Computed values

| formula | case | functional | remark | ground-state QTAIM charge of W [e] | Bader charge on W in the core-hole state, including the charge of the hole [e] | peak-to-peak variation of the initial-state tungsten 4f7/2 shift among like atoms [eV] |
|---|---|---|---|---|---|---|
| bare W(110) | surface W atom (bonded to 10 W, and to Cl of the adsorbate; level with the adsorbate-free surface's top heavy atom; one of 3 alike) beside the adsorbed product of the step AlCl3 → AlCl2* + Cl*, coverage 0.88 per nm² | r²SCAN on r²SCAN+rVV10 geometries | the product may have lower forms | 0.13 | -0.42 | 0.08 |